First-principles data

Compound & Space group & Functional & Result \\
\hline
Ca$_3$AsBrCl$_2$ & No. 123 & PBEsol & lowest optical phonon at the zone centre (negative if imaginary) 30.06 cm⁻¹; mean electronic relative permittivity 4.936; long-wavelength refractive index (mean over directions) 2.222 \\
Cd$_3$BiCl$_3$ & No. 6 & PBEsol & lowest optical phonon at the zone centre (negative if imaginary) 20.61 cm⁻¹ \\
CuNi$_2$IO$_6$ & No. 146 & PBEsol & lowest optical phonon at the zone centre (negative if imaginary) 107.4 cm⁻¹ \\
MgSn$_2$ZnO$_4$ & No. 44 & SevenNet-l3i5+D3(BJ) (machine-learned potential) & lowest optical phonon at the zone centre (negative if imaginary) 71.72 cm⁻¹ \\
Mg$_3$ZnN$_2$O & No. 123 & PBEsol & lowest optical phonon at the zone centre (negative if imaginary) 151.9 cm⁻¹ \\
La6In3PSe2 & C2/m & MACE-MPA-0 (machine-learned potential) & lowest optical phonon at the zone centre (negative if imaginary) 37.38 cm⁻¹ \\
Co$_4$Ni$_3$ & No. 139 & EAM (force field) & lowest optical phonon at the zone centre (negative if imaginary) 91.82 cm⁻¹ \\
CrPt$_6$In & No. 123 & MACE-MPA-0 (machine-learned potential) & lowest optical phonon at the zone centre (negative if imaginary) 73.12 cm⁻¹ \\